Calculated properties

## bare anatase TiO2(101), ordered monolayer of the thiol C6H5F9S (R-SH → RS* + H*, R = 1H,1H,2H,2H-perfluorohexyl, H* on a surface anion), 2.58 molecules per nm², 1 per cell
r2SCAN+rVV10 on rev-vdW-DF2 geometries results
remark: this kind of calculation missed its lab check; such changes were mostly too negative; protons moved, so the layer isn't quite the equation's product
change in work function on coating (the step in the vacuum level, with no band bending): -0.60 eV

## (Mg_Zn, V_O) defect pair at the 180° domain wall parallel to (21-30) in hexagonal wurtzite ZnO, IDB* inversion domain boundary, kinks every 2½ unit cells, wall step by motion of these kinks, defect charge 0, positions (0.333, 0.667, 0) and (-0.333, 0.333, 0) in units of the nonpolar parent's lattice vectors, 1 defect per 89 Å² of wall
r2SCAN on r2SCAN+rVV10 geometries results
remark: not checked against measurements
binding energy to the wall (positive if they attract): 0.170 eV
size of its energy difference between the two domains: 0.000 eV

## gas-phase reaction MoO2Br2 + Si(OH)3(Si(OH)3) → MoO2(Si(OH)3)Br + SiBr(OH)3, second reactant: a molecular model of an oxygen vacancy, which is an Si-Si bond; surface modeled: silica
ωB97M-V//ωB97X-D3(BJ) results
remark: not checked against measurements; a species has a lower, rearranged form
reaction enthalpy at 298 K: -2.5 kJ/mol
Gibbs energy of reaction at 100 °C and 1 bar: -10.9 kJ/mol
Gibbs energy of reaction at 200 °C and 1 bar: -12.9 kJ/mol
Gibbs energy of reaction at 300 °C and 1 bar: -14.9 kJ/mol
Gibbs energy of reaction at 400 °C and 1 bar: -16.8 kJ/mol

## beta-Ga2O3 [C2/m], C on O's site next to Ti on Ga's site, charge -1, on the O site with 4 Ga at 1.87 to 2.07 Å and the Ga site with 6 O at 1.94 to 2.07 Å, atom: Ga with 5 O at 1.94 to 2.35 Å and 1 C at 1.95 Å, 2.0 Å from the defect
r2SCAN ΔSCF results
remark: such values missed their lab check, which had only other elements
core-level Ga 2p binding-energy shift (relative to the same site in the perfect crystal): -0.97 eV
core-level Ga 2p binding-energy shift (relative to the mean over Ga's sites in the perfect crystal): -1.01 eV
initial-state part of the Ga 2p shift (relative to the same site in the perfect crystal): -0.62 eV
final-state (screening) part of the Ga 2p shift (relative to the same site in the perfect crystal): -0.35 eV

## gallium zinc oxide (amorphous, 2 Ga per 1 Zn), O atom (neighbours Ga at 1.99 Å (which has 5 O), Zn at 1.99 Å (4 O), Ga at 2.02 Å (5 O), Zn at 2.13 Å (4 O)), no defects, quench #4, broadening = 1 eV, energy calibrated to expt. ZnO peak
LAK with a full core hole on r2SCAN geometries results
remark: such values missed their lab check; a learned potential made the glass
onset of the O K-edge absorption (where the cross-section reaches 0.25 Mb): 532.38 eV
centroid of the O K-edge absorption (over 528 to 548 eV): 538.60 eV
peak energy of the O K-edge absorption (1st of 2 peaks): 534.2 eV
peak energy of the O K-edge absorption (2nd of 2 peaks): 543.7 eV

## wurtzite AlN, vacancy–carbon defect pair (V_N–C_N), charge +1, Cs symmetry, atom: the defect's C, with 4 Al as neighbours
r2SCAN results
single-atom (Einstein) wavenumber (stiffest axis, with all other atoms held): 824 cm-1
single-atom (Einstein) wavenumber (middle axis, with all other atoms held): 770 cm-1
single-atom (Einstein) wavenumber (softest axis, with all other atoms held): 597 cm-1

## gaseous RuMe4, name: tetramethylruthenium
G0W0@ωB97X-D3(BJ)//ωB97X-D3(BJ) results
remark: not checked against measurements
binding energy of occupied level 1 (counted from the highest, with levels of like energy grouped): 7.9 eV
binding energy of occupied level 2 (counted from the highest, with levels of like energy grouped): 10.0 eV
binding energy of occupied level 3 (counted from the highest, with levels of like energy grouped): 10.7 eV
binding energy of occupied level 4 (counted from the highest, with levels of like energy grouped): 13.5 eV
binding energy of occupied level 5 (counted from the highest, with levels of like energy grouped): 14.1 eV
binding energy of occupied level 6 (counted from the highest, with levels of like energy grouped): 21.6 eV

## c-Si, nitrogen–gold defect pair (N_Si–Au_Si), total spin moment of 1 μB in the +1 charge state and 2 μB in the 0 charge state
r2SCAN + one-dimensional multiphonon theory with HSE06 coupling results
remark: the spin is unsure; the carrier changes its orbital on the way; from an extrapolated curve; such values missed their lab check badly, and real capture can be far faster
direct multiphonon capture cross-section at 300 K (hole capture at charge 0): 9.6e-15 cm²